First-principles data

Formula	Space group	System	Functional	Remark	Heat of formation [eV per atom]
HfGeSi2O8	Pmm2	-	rVV10	-	-2.37
MgZnO2	P3m1	P3m1 order with 17% unlike pairs	LAK	doubtful: it includes the strain energy of another functional's geometry	-2.37
WSeTe	P-3m1	-	r²SCAN+D3(BJ)	-	-0.32
AgNa2N	P4/mmm	-	MS2	doubtful: it includes the strain energy of another functional's geometry	0.26
Pb4ZrO6	R-3c	-	DFT-PBE	doubtful: it includes the strain energy of another functional's geometry	-1.52
MnCo2Ni	P4mm	-	WC	doubtful: it includes the strain energy of another functional's geometry	0.06
Hf2NbTiSi4	Pm	-	rev-vdW-DF2	doubtful: it includes the strain energy of another functional's geometry	-0.72
Ta4MoC5	R-3m	-	r²SCAN+rVV10	doubtful: it includes the strain energy of another functional's geometry	-0.56